When rhombohedral ZrSnN₂ in R3m, No. 160 is calculated with r²SCAN, the ΔHf is -0.76 eV atom⁻¹.
We ran PBE on rhombohedral Sr₂Pd₈Al₉ in R3̄m, No. 166 and found that its ΔHf is -0.68 eV atom⁻¹.
When RbKO in R-3m is calculated with r²SCAN, the ΔHf is -1.11 eV atom⁻¹.
When cubic YIr₂In in Fm3̄m, No. 225 is calculated with r²SCAN, the ΔHf is -0.56 eV atom⁻¹.
When monoclinic rhenium dioxide is calculated with PBE, the ΔHf is -1.38 eV atom⁻¹. When ReO2 (P21/c) is measured, the formation enthalpy is -432.6 kJ/mol, or -1.495 eV/atom (monoclinic, 298 K).
When trigonal Hf₅Zr₄C in P3̄m1, No. 164 is calculated with r²SCAN, the ΔHf is -0.17 eV atom⁻¹.
When cubic Rb₂OsNbO₆ in Fm3̄m, No. 225 is calculated with r²SCAN, the ΔHf is -2.03 eV atom⁻¹.
We ran r2SCAN+rVV10 on tetragonal Sr₂CuAlO₄ in P4/mmm, No. 123 and found that its ΔHf is -2.72 eV atom⁻¹.
When rhombohedral Ba₃Gd₂Th₅As₁₀ in R3̄m, No. 166 is calculated with r2SCAN+rVV10, the ΔHf is -1.62 eV atom⁻¹.
We ran r²SCAN on trigonal LiSr₂NI₂ in P3̄m1, No. 164 and found that its ΔHf is -1.32 eV atom⁻¹.
When tetragonal LiPd₅Be₃Ga in P4/mmm, No. 123 is calculated with r²SCAN, the ΔHf is -0.62 eV atom⁻¹.
We ran r2SCAN+rVV10 on orthorhombic molybdenum(VI) oxide in Cmcm, No. 63 and found that its ΔHf is -1.97 eV atom⁻¹. When MoO3 (Pnma) is measured, the formation enthalpy is -760 kJ/mol.